With PBEsol ΔSCF on r2SCAN+rVV10 geometries, we obtain for a C atom (bonded to 3 H and Si; one of 3 alike) of intact adsorbed SiHMe3 on dried amorphous SiO2, with strained, exposed Si and 1.4 free OH per nm² (coverage 0.69 per nm²) (remark: its lab check passed, but had no case like this; one small patch, and a learned potential made the glass; the surface is metastable, as it has a lower form; at best metastable, as a reacted form is lower) an E_B(C 1s) (adsorbate-free surface E_vac = 0, calibrated to one experimental line) of 290.47 eV.